Simulation summary

[r2SCAN+rVV10] α-cristobalite SiO2(101) with 4.9 single silanols per nm², band of the rock of CH3 bonded to N (the 3rd highest in wavenumber of 3 such; 3 modes per cell) at the reacting site after the step O-Mo(NMe2)3* → O-MoH(NMe2)2* + MeN=CH2 (earlier: Mo(NMe2)4 binds at O-H and loses NMe2 as HNMe2), 1.6 nm² cell (remark: such values missed their lab check in r2SCAN+rVV10; the product may have lower forms): lowest harmonic frequency in the band = 1059 1/cm, highest harmonic normal-mode frequency within the band = 1084 1/cm
[r2SCAN+rVV10] Si(100)-(2×1):H with one H bonded to each Si of every dimer, band of the C-H stretch of CH bonded to two C (4 modes per cell) at the reacting site after the step Si-H* + CoCp2 → Si-C5H5* + CoH(C5H5), simulation cell of 1.2 nm² (remark: the product may have lower forms): lowest harmonic frequency in the band = 3182 1/cm, highest harmonic normal-mode frequency within the band = 3212 1/cm